Computed values

With HSE06, we obtain for HfMgN2 (space group R-3m) a calculated bandgap energy of 2.18 eV. With r²SCAN with the gap of HSE06, with independent particles, we obtain for DySb3Se6 (space group P21/m) (gap: HSE06, wavelength: 400, period: 110, width: 33, height: 164) a film refractive index at 400 nm of 4.03 and an optical constant k of the film at 400 nm of 2.55. Calculations on Ge9O3N10 (space group P63/m) with r2SCAN yield a heat of formation of -0.47 eV atom⁻¹. With the Boltzmann equation for a metal (r²SCAN, scaled by Ziman's formula, with PBEsol's spin-orbit correction), we obtain for Mg2TaN2 (space group P63/mmc) (spin-orbit: if heavy) an electrical resistivity due to phonon scattering at 77 K in the Ziman approximation, using r2SCAN with any correction for spin-orbit interaction of 1.63 uOhm cm. Calculations on NbAlO3 (space group P-6m2) with r²SCAN, Reuss's bound at 300 K yield a Reuss bulk modulus KR at 300 K (r2SCAN) of 240.4 GPa. Calculations on Sr2Ti2O5 (space group P4/mmm) with r2SCAN yield a volume of 13.2 Å^3/atom. Calculations on Ti4Hg3SrO12 (space group C2/m) with r2SCAN yield a magnetic moment of 0.00 μ_B/atom. With an index that was given by hand, we obtain for W2B (space group I4/mcm) (gap: HSE06, wavelength: 365, period: 100, width: 30, height: 150) (remark: with an index that was given by hand) a wire-grid PER at 365 nm of 58.9 dB, an optical transmission through the wire-grid polarizer (WGP) at 365 nm of 59 %, a film refractive index at 365 nm of 3.93 and an optical constant k of the film at 365 nm of 2.54.